DFT results

SOGGA predicts that SnCoLiNaO4 (P2/m) has a N(E) within ~0.4 eV of EF of 0.368 states/eV per atom, a spin polarization near the Fermi level of -87.60 % and a maximum site-projected spin moment of 2.555 μ_B.
PBEsol gives Fe4Pt4AlGa (P2/m) a N(E) within ~0.4 eV of EF of 0.766 states/eV per atom, a spin polarization near the Fermi level of -43.74 %, a Voigt–Reuss–Hill shear modulus of 59.46 GPa, a Young's modulus (Voigt–Reuss–Hill average) of 162.6 GPa, an ω_max(Γ) of the simulation cell of 326.3 cm-1 and a maximum site-projected spin moment of 2.675 μ_B.